Calculated properties

1. AuY4AsSe2 in P2/m: r2SCAN volume 25 Å³/atom
2. Zr2NbTe3SSe2 in Cm: HSE06+D3(BJ) volume 24 Å³/atom
3. NpSi3 in P4/mmm, +2.4% biaxial strain in the (001) plane: PBEsol+D3(BJ) volume 15 Å³/atom
4. Bi2Cd4O in I4/mmm: MACE-MPA-0 (machine-learned potential) volume 24 Å³/atom